compound & system & functional & remark & E_el(TS1, Si-O formation) − E_el(separated reactants) [kJ/mol] \\
\hline
the aqueous oxidation of the Si-Ge bond of Si(OH)F2-GeH3 (a cluster model of SiGe) by HO2⁻ & 3 further explicit waters, etchant at 1 mol/L, multistep oxidation & ωB97M-V/SMD//B3LYP-D4 & this method missed its lab check; no saddle was found, so a constrained structure stands in for it & -43.8 \\
the aqueous oxidation of the Si-Ge bond of Si(GeH3)(OH)2-GeH3 (a cluster model of SiGe) by HO2⁻ & 2 further explicit waters, etchant at 1 mol/L, multistep oxidation & ωB97M-V/SMD//B3LYP-D4 & this method missed its lab check; no saddle was found, so a constrained structure stands in for it & -40.4 \\
HO2⁻ oxidation of the Si-Si bond in SiF3-Si(SiH3)(GeH3)2, a cluster model of SiGe, in water & 3 more waters included explicitly, 1 mol dm⁻³ etchant, oxidation proceeds stepwise & ωB97M-V/SMD//B3LYP-D4 & this method missed its lab check; no saddle was found, so a constrained structure stands in for it & -34.4 \\